Task: estimate the r2SCAN+rVV10 with HSE06 band edges result for a Sn dopant on a Te site in rhombohedral Sb2Te3 (at the 6c position, 3 × Sb at ⟨d⟩ = 3.00 Å) (remark: a lower state may be missing; a further charge may be stable; this method missed its lab check).
Answer: most positive stable charge 0.00 e and lowest thermodynamically stable charge state -2 e